orthorhombic La5N4 (lanthanum nitride) [Immm] | DFT-r2SCAN | energy of formation -1.37 eV/atom
thortveitite-type Sc2Ge2O7 [C2/m], interstitial C | DFT-r2SCAN | volume that one added C atom takes up 3.2 Å³ | change of the cell's net moment with one C atom added 0.00 μB